Crystal; Space group; System; Functional; Work of adhesion to Mg(0001) from a machine-learning potential (structure relaxed with the potential, not with DFT) [J/m^2]
Ba2Mg17; R-3m; partner: Mg(0001); a learned potential, on a structure that it relaxed and DFT didn't; 1.17